Calculated properties

1. wurtzite BeO [P63mc], In on Be's site next to a vacancy of Be, in the lowest form on its migration path: r²SCAN (remark: a rival form or path lies close; not checked against measurements) relaxation volume in charge state -1 with the Fermi level at the valence band maximum 15.7 Å^3, V$_{rel}$ (q = -1, E$_{F}$ = CBM) 7.8 Å^3
2. gallium monophosphide, Rh substituting for Ga (RhGa), in its lowest form at each charge: HSE (remark: not checked against measurements) relaxation volume in charge state +1 with the Fermi level at the valence band maximum -3.6 Å^3, V$_{rel}$ (q = +1, E$_{F}$ = CBM) -6.8 Å^3, minimum dE_f/dε over defect orientations for biaxial tensile strain in the (001) plane, q = +1, E$_{F}$ at the VBM -15 meV/%, maximum dE_f/dε over defect orientations for biaxial tensile strain in the (001) plane, q = +1, E$_{F}$ at the VBM 41 meV/%, rate of change of the formation energy with uniaxial-stress tensile strain along [110], q = +1, Fermi energy at the valence band edge, lowest value over orientations -43 meV/%, maximum strain derivative of the defect formation energy over orientations, uniaxial tension along [110], charge state +1, Fermi level at the VBM 29 meV/%
3. rutile germanium(IV) oxide [#136], Ta substituting for Ge (TaGe), in its lowest form at each charge: r²SCAN (remark: not checked against measurements) defect relaxation volume for q = 0 8.4 Å^3
4. cubic scandium sesquioxide [#206], pair made of N substituting for O and N substituting for O (NO–NO), in its lowest form at each charge: DD-r²SCAN (remark: not checked against measurements) relaxation volume in charge state +3 with the Fermi level at the valence band maximum 11.5 Å^3, V$_{rel}$ (q = +3, E$_{F}$ = CBM) 15.4 Å^3
5. zinc telluride, Ni substituting for Zn (NiZn), in its lowest form at each charge: DD-r²SCAN (remark: not checked against measurements) defect relaxation volume for q = 0 -3.4 Å^3, biaxial strain coefficient of the formation energy, (001) plane, tensile strain positive, charge state q = 0 10 meV/%, minimum ∂E$_{form}$/∂ε over orientations, uniaxial tension along [110] with lateral relaxation, charge state 0 -4 meV/%, rate of change of the formation energy with uniaxial-stress tensile strain along [110], q = 0, highest value over orientations 14 meV/%
6. boron nitride [#216], pair made of S substituting for N and S substituting for N (SN–SN), in its lowest form at each charge: HSE (remark: the pair may not be bound; not checked against measurements) relaxation volume in charge state +2 with the Fermi level at the valence band maximum 18.7 Å^3, V$_{rel}$ (q = +2, E$_{F}$ = CBM) 19.7 Å^3, minimum dE_f/dε over defect orientations for biaxial tensile strain in the (001) plane, q = +2, E$_{F}$ at the VBM -737 meV/%, maximum dE_f/dε over defect orientations for biaxial tensile strain in the (001) plane, q = +2, E$_{F}$ at the VBM -728 meV/%, rate of change of the formation energy with uniaxial-stress tensile strain along [110], q = +2, Fermi energy at the valence band edge, lowest value over orientations -382 meV/%, maximum strain derivative of the defect formation energy over orientations, uniaxial tension along [110], charge state +2, Fermi level at the VBM -353 meV/%
7. aluminium nitride, pair made of Zr substituting for Al and Zn substituting for Al (ZrAl–ZnAl), in its lowest form at each charge: DD-r²SCAN (remark: not checked against measurements) relaxation volume in charge state +1 with the Fermi level at the valence band maximum 12.4 Å^3, V$_{rel}$ (q = +1, E$_{F}$ = CBM) 19.5 Å^3, strain derivative of the defect formation energy, dE_f/dε, for biaxial tension in the (001) plane, q = +1, E$_{F}$ at the VBM -263 meV/%, rate of change of the formation energy with uniaxial-stress tensile strain along [100], q = +1, Fermi energy at the valence band edge, lowest value over orientations -94 meV/%, maximum strain derivative of the defect formation energy over orientations, uniaxial tension along [100], charge state +1, Fermi level at the VBM -93 meV/%
8. cubic Y2O3 [Ia-3], F on O's site next to Hf on Y's site, in its lowest form at each charge: r²SCAN (remark: not checked against measurements) defect relaxation volume for q = 0 -2.7 Å^3, lowest (most negative or least positive) strain derivative of the formation energy among defect orientations, (001) biaxial tension, q = 0 -1 meV/%, largest (most positive or least negative) strain derivative of the formation energy among defect orientations, (001) biaxial tension, q = 0 39 meV/%, minimum ∂E$_{form}$/∂ε over orientations, uniaxial tension along [110] with lateral relaxation, charge state 0 -2 meV/%, rate of change of the formation energy with uniaxial-stress tensile strain along [110], q = 0, highest value over orientations 33 meV/%
9. magnesium monoxide, pair made of F substituting for O and Al substituting for Mg (FO–AlMg), in its lowest form at each charge: r²SCAN (remark: not checked against measurements) defect relaxation volume for q = 0 10.1 Å^3, lowest (most negative or least positive) strain derivative of the formation energy among defect orientations, (001) biaxial tension, q = 0 -195 meV/%, largest (most positive or least negative) strain derivative of the formation energy among defect orientations, (001) biaxial tension, q = 0 -47 meV/%, minimum ∂E$_{form}$/∂ε over orientations, uniaxial tension along [110] with lateral relaxation, charge state 0 -114 meV/%, rate of change of the formation energy with uniaxial-stress tensile strain along [110], q = 0, highest value over orientations -19 meV/%
10. monoclinic hafnium(IV) oxide, pair made of S substituting for O and Ba substituting for Hf (SO–BaHf), in its lowest form at each charge: r²SCAN (remark: not checked against measurements) relaxation volume in charge state -2 with the Fermi level at the valence band maximum 23.1 Å^3, V$_{rel}$ (q = -2, E$_{F}$ = CBM) 21.4 Å^3, strain derivative of the defect formation energy, dE_f/dε, for biaxial tension in the (001) plane, q = -2, E$_{F}$ at the VBM -665 meV/%, ∂E$_{form}$/∂ε for [100] uniaxial loading with free lateral relaxation, tensile strain positive, charge -2, Fermi energy at the VBM -191 meV/%
11. 4H-carborundum, pair made of S substituting for C and As substituting for Si (SC–AsSi), in its lowest form at each charge: r²SCAN (remark: not checked against measurements) relaxation volume in charge state +1 with the Fermi level at the valence band maximum 14.9 Å^3, V$_{rel}$ (q = +1, E$_{F}$ = CBM) 15.3 Å^3, strain derivative of the defect formation energy, dE_f/dε, for biaxial tension in the (001) plane, q = +1, E$_{F}$ at the VBM -377 meV/%, ∂E$_{form}$/∂ε for [100] uniaxial loading with free lateral relaxation, tensile strain positive, charge +1, Fermi energy at the VBM -151 meV/%
12. Au [Fm-3m], Zn on Au's site next to a vacancy of Au, in the lowest form on its migration path: GGA-PBEsol (remark: a rival form or path lies close; this method missed its lab check) relaxation volume ΔV$_{rel}$ -9.8 Å^3
13. cobalt monoaluminide [#221], one He atom captured by the Al monovacancy, He next to 8 Co and 6 Al: r²SCAN (remark: run without spin, though r2SCAN would give the crystal moments; rough, from a coarse k-mesh) relaxation volume ΔV$_{rel}$ -0.6 Å^3
14. c-boron monoarsenide, pair made of Si substituting for B and an As antisite on the B site (SiB–AsB), in its lowest form at each charge: HSE (remark: the pair may not be bound; not checked against measurements) relaxation volume in charge state +1 with the Fermi level at the valence band maximum 31.6 Å^3, V$_{rel}$ (q = +1, E$_{F}$ = CBM) 30.5 Å^3, minimum dE_f/dε over defect orientations for biaxial tensile strain in the (001) plane, q = +1, E$_{F}$ at the VBM -455 meV/%, maximum dE_f/dε over defect orientations for biaxial tensile strain in the (001) plane, q = +1, E$_{F}$ at the VBM -402 meV/%, rate of change of the formation energy with uniaxial-stress tensile strain along [110], q = +1, Fermi energy at the valence band edge, lowest value over orientations -261 meV/%, maximum strain derivative of the defect formation energy over orientations, uniaxial tension along [110], charge state +1, Fermi level at the VBM -186 meV/%
15. Ta2C [P-3m1], interstitial B, most stable site, B next to 6 Ta and 2 C: r²SCAN (remark: rough, from a coarse k-mesh) relaxation volume ΔV$_{rel}$ 6.0 Å^3
16. hafnium zirconate [#7], pair made of Mg substituting for Hf and C substituting for O (MgHf–CO), an ordered alloy, in its lowest form at each charge: HSE (remark: not checked against measurements) relaxation volume in charge state +2 with the Fermi level at the valence band maximum 4.6 Å^3, V$_{rel}$ (q = +2, E$_{F}$ = CBM) 8.1 Å^3, strain derivative of the defect formation energy, dE_f/dε, for biaxial tension in the (001) plane, q = +2, E$_{F}$ at the VBM -74 meV/%, ∂E$_{form}$/∂ε for [100] uniaxial loading with free lateral relaxation, tensile strain positive, charge +2, Fermi energy at the VBM -29 meV/%
17. rhombohedral lanthanum aluminium oxide, pair made of a H interstitial defect and Mg substituting for Al ($\mathrm{H_{i}}$–$\mathrm{Mg_{Al}}$), in its lowest form at each charge: DD-r²SCAN (remark: rough, as the host's stress is far from linear; not checked against measurements) relaxation volume in charge state +1 with the Fermi level at the valence band maximum 10.9 Å^3, V$_{rel}$ (q = +1, E$_{F}$ = CBM) 9.5 Å^3
18. theta-aluminum(III) oxide, Ru interstitial defect ($\mathrm{Ru_{i}}$), in the lowest form on its migration path: GGA-PBEsol (remark: not checked against measurements) relaxation volume in charge state +1 with the Fermi level at the valence band maximum 14.9 Å^3, V$_{rel}$ (q = +1, E$_{F}$ = CBM) 22.1 Å^3
19. wurtzite zinc oxide [P6_3mc], technetium at the zinc position, global-minimum configuration found for each charge state: HSEsol (remark: not checked against measurements) relaxation volume in charge state +3 with the Fermi level at the valence band maximum 16.2 Å^3, V$_{rel}$ (q = +3, E$_{F}$ = CBM) 23.2 Å^3, strain derivative of the defect formation energy, dE_f/dε, for biaxial tension in the (001) plane, q = +3, E$_{F}$ at the VBM -257 meV/%, ∂E$_{form}$/∂ε for [100] uniaxial loading with free lateral relaxation, tensile strain positive, charge +3, Fermi energy at the VBM -70 meV/%
20. gallium monoarsenide, pair made of N substituting for As and Cu substituting for Ga (NAs–CuGa), in its lowest form at each charge: HSE relaxation volume in charge state -2 with the Fermi level at the valence band maximum -32.8 Å^3, V$_{rel}$ (q = -2, E$_{F}$ = CBM) -70.6 Å^3, strain derivative of the defect formation energy, dE_f/dε, for biaxial tension in the (001) plane, q = -2, E$_{F}$ at the VBM 170 meV/%, rate of change of the formation energy with uniaxial-stress tensile strain along [110], q = -2, Fermi energy at the valence band edge, lowest value over orientations 74 meV/%, maximum strain derivative of the defect formation energy over orientations, uniaxial tension along [110], charge state -2, Fermi level at the VBM 92 meV/%
21. Cu2O [Pn-3m], Zn on Cu's site next to Zn on Cu's site, in its lowest form at each charge: HSEsol (remark: the pair may not be bound; not checked against measurements) relaxation volume in charge state +2 with the Fermi level at the valence band maximum 3.9 Å^3, V$_{rel}$ (q = +2, E$_{F}$ = CBM) 11.3 Å^3, minimum dE_f/dε over defect orientations for biaxial tensile strain in the (001) plane, q = +2, E$_{F}$ at the VBM -19 meV/%, maximum dE_f/dε over defect orientations for biaxial tensile strain in the (001) plane, q = +2, E$_{F}$ at the VBM -3 meV/%, rate of change of the formation energy with uniaxial-stress tensile strain along [110], q = +2, Fermi energy at the valence band edge, lowest value over orientations -13 meV/%, maximum strain derivative of the defect formation energy over orientations, uniaxial tension along [110], charge state +2, Fermi level at the VBM 1 meV/%
22. zinc-blende InP [F-43m], Pt on In's site, in its lowest form at each charge: HSE (remark: the spin is unsure) relaxation volume in charge state +1 with the Fermi level at the valence band maximum -12.8 Å^3, V$_{rel}$ (q = +1, E$_{F}$ = CBM) 1.4 Å^3, minimum dE_f/dε over defect orientations for biaxial tensile strain in the (001) plane, q = +1, E$_{F}$ at the VBM -15 meV/%, maximum dE_f/dε over defect orientations for biaxial tensile strain in the (001) plane, q = +1, E$_{F}$ at the VBM 85 meV/%, rate of change of the formation energy with uniaxial-stress tensile strain along [110], q = +1, Fermi energy at the valence band edge, lowest value over orientations -7 meV/%, maximum strain derivative of the defect formation energy over orientations, uniaxial tension along [110], charge state +1, Fermi level at the VBM 42 meV/%
23. c-diindium trioxide, pair made of Mo substituting for In and Mg substituting for In (MoIn–MgIn), in its lowest form at each charge: DD-r²SCAN (remark: not checked against measurements) relaxation volume in charge state +2 with the Fermi level at the valence band maximum -5.8 Å^3, V$_{rel}$ (q = +2, E$_{F}$ = CBM) 5.5 Å^3, minimum dE_f/dε over defect orientations for biaxial tensile strain in the (001) plane, q = +2, E$_{F}$ at the VBM 55 meV/%, maximum dE_f/dε over defect orientations for biaxial tensile strain in the (001) plane, q = +2, E$_{F}$ at the VBM 82 meV/%, rate of change of the formation energy with uniaxial-stress tensile strain along [110], q = +2, Fermi energy at the valence band edge, lowest value over orientations 19 meV/%, maximum strain derivative of the defect formation energy over orientations, uniaxial tension along [110], charge state +2, Fermi level at the VBM 31 meV/%
24. gallium mononitride, pair made of Ge substituting for Ga and Be substituting for Ga (GeGa–BeGa), in its lowest form at each charge: HSE (remark: not checked against measurements) defect relaxation volume for q = 0 -8.4 Å^3, biaxial strain coefficient of the formation energy, (001) plane, tensile strain positive, charge state q = 0 171 meV/%, minimum ∂E$_{form}$/∂ε over orientations, uniaxial tension along [100] with lateral relaxation, charge state 0 56 meV/%, rate of change of the formation energy with uniaxial-stress tensile strain along [100], q = 0, highest value over orientations 59 meV/%
25. germanium, pair made of a F interstitial defect and the vacancy ($\mathrm{F_{i}}$–$\mathrm{V_{Ge}}$), in its lowest form at each charge: DD-r²SCAN (remark: the spin is unsure) relaxation volume in charge state -1 with the Fermi level at the valence band maximum -1.9 Å^3, V$_{rel}$ (q = -1, E$_{F}$ = CBM) -9.6 Å^3, minimum dE_f/dε over defect orientations for biaxial tensile strain in the (001) plane, q = -1, E$_{F}$ at the VBM -4 meV/%, maximum dE_f/dε over defect orientations for biaxial tensile strain in the (001) plane, q = -1, E$_{F}$ at the VBM 42 meV/%, rate of change of the formation energy with uniaxial-stress tensile strain along [110], q = -1, Fermi energy at the valence band edge, lowest value over orientations -35 meV/%, maximum strain derivative of the defect formation energy over orientations, uniaxial tension along [110], charge state -1, Fermi level at the VBM 60 meV/%
26. rutile tin(IV) oxide [#136], Fe substituting for Sn (FeSn), in its lowest form at each charge: r²SCAN (remark: not checked against measurements) defect relaxation volume for q = 0 -5.6 Å^3
27. β-gallium sesquioxide [#12], pair made of Fe substituting for Ga and C substituting for O (FeGa–CO), in its lowest form at each charge: DD-r²SCAN (remark: the pair may not be bound; not checked against measurements) defect relaxation volume for q = 0 7.1 Å^3
28. gallium(III) antimonide, O substituting for Sb (OSb), in its lowest form at each charge: DD-r²SCAN (remark: not checked against measurements) relaxation volume in charge state +1 with the Fermi level at the valence band maximum -21.9 Å^3, V$_{rel}$ (q = +1, E$_{F}$ = CBM) 1.3 Å^3, strain derivative of the defect formation energy, dE_f/dε, for biaxial tension in the (001) plane, q = +1, E$_{F}$ at the VBM 87 meV/%, rate of change of the formation energy with uniaxial-stress tensile strain along [110], q = +1, Fermi energy at the valence band edge, lowest value over orientations -1 meV/%, maximum strain derivative of the defect formation energy over orientations, uniaxial tension along [110], charge state +1, Fermi level at the VBM 85 meV/%
29. alpha-quartz SiO2 [P3221], B on Si's site next to Zr on Si's site, in its lowest form at each charge: r²SCAN (remark: not checked against measurements) relaxation volume in charge state -1 with the Fermi level at the valence band maximum 9.4 Å^3, V$_{rel}$ (q = -1, E$_{F}$ = CBM) -5.5 Å^3, strain derivative of the defect formation energy, dE_f/dε, for biaxial tension in the (001) plane, q = -1, E$_{F}$ at the VBM -53 meV/%, rate of change of the formation energy with uniaxial-stress tensile strain along [100], q = -1, Fermi energy at the valence band edge, lowest value over orientations -64 meV/%, maximum strain derivative of the defect formation energy over orientations, uniaxial tension along [100], charge state -1, Fermi level at the VBM 42 meV/%
30. CaF2 [Fm-3m], Y on Ca's site next to a vacancy of F, in its lowest form at each charge: r²SCAN (remark: not checked against measurements) relaxation volume in charge state -1 with the Fermi level at the valence band maximum 8.9 Å^3, V$_{rel}$ (q = -1, E$_{F}$ = CBM) -1.9 Å^3
31. zinc monoselenide, Zn-site vacancy (VZn), in its lowest form at each charge: HSE (remark: not checked against measurements) relaxation volume in charge state -1 with the Fermi level at the valence band maximum -9.6 Å^3, V$_{rel}$ (q = -1, E$_{F}$ = CBM) -21.2 Å^3, strain derivative of the defect formation energy, dE_f/dε, for biaxial tension in the (001) plane, q = -1, E$_{F}$ at the VBM 32 meV/%, rate of change of the formation energy with uniaxial-stress tensile strain along [110], q = -1, Fermi energy at the valence band edge, lowest value over orientations 3 meV/%, maximum strain derivative of the defect formation energy over orientations, uniaxial tension along [110], charge state -1, Fermi level at the VBM 29 meV/%
32. baddeleyite (zirconium(IV) oxide), pair made of Ga substituting for Zr and F substituting for O (GaZr–FO), in its lowest form at each charge: HSE (remark: not checked against measurements) relaxation volume in charge state -2 with the Fermi level at the valence band maximum 12.4 Å^3, V$_{rel}$ (q = -2, E$_{F}$ = CBM) 13.5 Å^3, strain derivative of the defect formation energy, dE_f/dε, for biaxial tension in the (001) plane, q = -2, E$_{F}$ at the VBM -228 meV/%, ∂E$_{form}$/∂ε for [100] uniaxial loading with free lateral relaxation, tensile strain positive, charge -2, Fermi energy at the VBM -146 meV/%